Computed values

[mBEEF] LaRu2SiP [No. 107]: volume = 17 Å³/atom
[PBEsol] intermetallic Pt5Rh [No. 189]: volume = 15 Å³/atom
[TM] ScInGaN3 [P3m1]: volume = 11 Å³/atom
[OFR2] intermetallic BaSrPtGa [No. 160]: volume = 35 Å³/atom